Calculated properties

## La4Sb2AsSe (space group P2/m)
r2SCAN+rVV10 results
nearest neighbours (La–As): 3.09 Å
nearest neighbours (La–Se): 3.13 Å
nearest neighbours (La–Sb): 3.20 Å

## Ni2PdSi2 (space group C2/m)
r2SCAN meta-GGA results
nearest neighbours (Ni–Si): 2.21 Å
nearest neighbours (Pd–Si): 2.40 Å

## Mo2Fe3Ge (space group R-3m)
r2SCAN meta-GGA results
nearest neighbours (Fe–Fe): 2.38 Å
nearest neighbours (Fe–Ge): 2.44 Å
nearest neighbours (Mo–Ge): 2.80 Å

## Zr2MnFe (space group Fm-3m)
r2SCAN meta-GGA results
nearest neighbours (Zr–Fe): 2.86 Å
nearest neighbours (Zr–Mn): 2.86 Å

## As2Se2Cl (space group P-1)
r2SCAN+rVV10 results
nearest neighbours (As–Cl): 2.23 Å
nearest neighbours (As–Se): 2.37 Å

## Sc2Mg (space group I4/mmm)
r2SCAN meta-GGA results
nearest neighbours (Sc–Mg): 3.21 Å

## Co2Sn3Te3 (space group R-3)
r2SCAN meta-GGA results
nearest neighbours (Co–Sn): 2.51 Å
nearest neighbours (Co–Te): 2.53 Å

## La3Pd2Cu4 (space group C2/m)
r2SCAN meta-GGA results
nearest neighbours (Cu–Cu): 2.41 Å
nearest neighbours (Pd–Cu): 2.56 Å
nearest neighbours (La–Pd): 3.13 Å
nearest neighbours (La–Cu): 3.14 Å

## K2NdErSe4 (space group P2/m)
r2SCAN+rVV10 results
nearest neighbours (Er–Se): 2.86 Å
nearest neighbours (Nd–Se): 2.95 Å
nearest neighbours (K–Se): 3.24 Å

## SnTcBr6 (space group C2/m)
r2SCAN+rVV10 results
nearest neighbours (Tc–Br): 2.52 Å
nearest neighbours (Sn–Br): 2.88 Å

## AgHg(SO4)2 (space group C2/m)
r2SCAN meta-GGA results
nearest neighbours (S–O): 1.44 Å
nearest neighbours (Ag–O): 2.22 Å
nearest neighbours (Hg–O): 2.33 Å

## TiCo4Ga3 (space group I4/mmm)
r2SCAN meta-GGA results
nearest neighbours (Co–Ga): 2.48 Å
nearest neighbours (Ti–Co): 2.51 Å